Crystal & Space group & Method & Remark & Highest phonon wavenumber at q = 0 (without LO–TO splitting) [cm^-1] \\
\hline
In$_4$NiPt$_2$ & R$\bar{3}$m & PET-OMat-S (machine-learned potential) & without LO-TO splitting & 211 \\
Ni$_2$Co$_5$Fe & I4/mmm & MACE-MPA-0 (machine-learned potential) & without LO-TO splitting & 244 \\
SbVO$_4$ & P2$_1$/c & DFT-PBEsol & not the ground state; without LO-TO splitting & 670 \\
MoVNb$_2$ & Fm$\bar{3}$m & DFT-PBEsol & without LO-TO splitting & 258 \\
V5Pt4Ni & P4/mmm & PET-OMat-S (machine-learned potential) & without LO-TO splitting & 283 \\
MoW$_5$Ta & Fmm2 & MACE-MPA-0 (machine-learned potential) & without LO-TO splitting & 220 \\
Ni$_2$RhFe & I4/mmm & DFT-PBEsol & without LO-TO splitting & 264 \\
In$_2$ZnSc & Cmcm & DFT-PBEsol & without LO-TO splitting & 232 \\